formula, symmetry, case, method, remark, relative change in the (0001) interplanar spacing [%]
ordered AlP0.5As0.5, R3m, +3% biaxial strain in the (0001) plane, GGA-PBEsol, -, -1.559
ordered Cd0.5Zn0.5Te, P3m1, +1.5% biaxial strain in the (0001) plane, GGA-PBE, -, -0.879
LiNbS3, R3c, -1.5% biaxial strain in the (0001) plane, r2SCAN meta-GGA, -, 1.114
GeSi3C, R3m, +1.2% biaxial strain in the (0001) plane, GGA-PBE, -, -0.458
Ru5Rh, P-3m1, -1.2% biaxial strain in the (0001) plane, GGA-PBE, -, 0.698
Co3Cu2, P3m1, -1% biaxial strain in the (0001) plane, GGA-PBE, -, 0.630
Ge2As2Te5, P-3m1, +3% biaxial strain in the (0001) plane, rev-vdW-DF2, -, -3.236
Ga3Ti2Hf3, P6_3/mcm, +0.8% biaxial strain in the (0001) plane, GGA-PBEsol, -, -0.495
SnPbP2, R3m, +1.5% biaxial strain in the (0001) plane, PBE+D3(BJ), -, -0.522
Fe2BiTiO6, R3, -1% biaxial strain in the (0001) plane, GGA-PBEsol, -, 1.317
Sn3S5Se, P3m1, -0.75% biaxial strain in the (0001) plane, PBE+D3(BJ), -, 0.680
Al4B4N4As3P, P-6m2, +1.5% biaxial strain in the (0001) plane, PBE+D3(BJ), -, -0.203
wurtzite GaP, P63mc, +1.5% biaxial strain in the (0001) plane, r2SCAN meta-GGA, -, -0.494
Ni2PtCo2, R-3m, -0.8% biaxial strain in the (0001) plane, GGA-PBEsol, -, 0.483
Zr2NbO6, P-3m1, +2.4% biaxial strain in the (0001) plane, r2SCAN meta-GGA, -, -2.999
Cu2BiSb, P-6m2, -2% biaxial strain in the (0001) plane, GGA-PBE, doubtful, 2.261
21R-silicon carbide, -, +1.6% biaxial strain in the (0001) plane, GGA-PBEsol, -, -0.326
2H-copper gallium oxide, P6_3/mmc, +2% biaxial strain in the (0001) plane, GGA-PBEsol, -, -0.868
Zr2Hf2CN3, R-3m, -1.5% biaxial strain in the (0001) plane, GGA-PBE, -, 1.107
TiSeTe, P-3m1, +2% biaxial strain in the (0001) plane, PBE+D3(BJ), -, -1.861
mercuric sulfide (HgS), P6_3mc, +0.75% biaxial strain in the (0001) plane, GGA-PBEsol, -, -0.693
Ti6BSi2, P-62m, +0.8% biaxial strain in the (0001) plane, GGA-PBEsol, -, -0.672
C3Si2, R3m, +0.5% biaxial strain in the (0001) plane, GGA-PBEsol, -, -0.112
SnGe2Te3, P-3m1, +1% biaxial strain in the (0001) plane, GGA-PBEsol, -, -0.870
InGaAsSb, R3m, +1% biaxial strain in the (0001) plane, GGA-PBE, -, -0.470
zinc metasilicate (ZnSiO3), R32, +2% biaxial strain in the (0001) plane, GGA-PBE, -, -0.910
Ta2WNbS3Te3Se2, P3m1, -2% biaxial strain in the (0001) plane, rVV10, -, 0.787
GeSi5C5Sn, R3, -1% biaxial strain in the (0001) plane, GGA-PBE, -, 0.205
Ga4C, R-3m, +0.5% biaxial strain in the (0001) plane, r2SCAN meta-GGA, -, -0.231
ZnSiN2, R3m, +0.8% biaxial strain in the (0001) plane, PBE+D3(BJ), -, -0.391
ordered Cd0.5Zn0.5O, P3m1, -2.4% biaxial strain in the (0001) plane, GGA-PBEsol, -, 2.265
Al2YLaO6, R32, +2.4% biaxial strain in the (0001) plane, GGA-PBEsol, -, -1.141